According to GGA-PBEsol, tetragonal WNi4 (I4/m) (remark: not checked against measurements) has a G/A (ballistic) across (001) of 0.754 ×10¹⁵ S/m², a G/A (ballistic) across (100) of 0.567 ×10¹⁵ S/m², a G/A (ballistic) across (110) of 0.570 ×10¹⁵ S/m², a G/A (ballistic) across (101) of 0.705 ×10¹⁵ S/m², a G/A (ballistic) across (111) of 0.681 ×10¹⁵ S/m² and a mean ballistic G/A, averaged over all planes of 0.632 ×10¹⁵ S/m².